First-principles data

Formula; Symmetry; System; Functional; Remark; Result; measured
Cs2Na3Br5; C2/m; -; r2SCAN; -; average volume per atom 35.0 A^3/atom; -
LaAlF6; Fm-3m; -; HSE06; -; calculated band gap 9.28 eV; -
BaAg2SiSe4; I-42m; -; LDA; doubtful: the gap is so narrow that the bands may be crossed or inverted; calculated band gap 0.09 eV; band gap 1.83 eV (tetragonal)
Mn3Si; Pm-3n; -; LDA; -; "density of electronic states g(E) within roughly 0.2 eV on either side of the Fermi level 1.485 states/eV per atom; electron spin polarization in an energy window around EF 27.78 %; maximum site-projected spin moment 0.423 Bohr magnetons"; Mn3Si (DO3, Fm-3m): ordered moment 1.7 μB (for Mn, B site, neutron diffraction)
ZrTi2Se6; C2/m; -; HSE06+D3(BJ); doubtful; calculated band gap 0.24 eV; -
CaNiF6; R-3; (11-20) in-plane biaxial strain of +2.4%; HSE06; -; calculated band gap 4.29 eV; -
Ba2AlNbO6; Fm-3m; -; PBEsol; -; average volume per atom 12.5 A^3/atom; -
In3Al2As5; C2/m; -; HSE06; -; calculated band gap 0.00 eV; -